DFT results

Task: estimate the HSE06-D3(BJ)//r2SCAN+rVV10 result for the ligand transfer F* + SiCl4 → Cl* + SiFCl3, which hands Cl to a top Al atom (originally bonded to 2 O and 2 F; already with 1 Cl in place of as many F) on fluorinated α-Al2O3(0001), with 10.2 F per nm² (1.37 nm² cell) (remark: r2SCAN+rVV10 missed its lab check on barriers; a lower path may exist; other bonds change too; the product has a lower form; the starting surface has a lower form).
Answer: overall barrier (largest rise from any state to a later one, desorption included) 2.47 eV

Q: What does r2SCAN+rVV10 on rescaled rev-vdW-DF2 geometries give for outward migration of fluorine at the aluminum-terminated θ-CuAl2(001) surface (the most weakly bound atom of an adsorbed layer of 9.6 F atoms/nm² (7 per cell), with the others left on the surface, from its most stable site 2.15 to 5 Å deep to that up to 2.15 Å deep) (remark: not checked against measurements; the layer reconstructs the surface, and other reconstructions may be lower; a whole plane shifted sideways, so it may depend on the slab's size; the saddle leads to a state with a displaced host atom)?
A: The overall barrier (without zero-point energy) is 0.52 eV.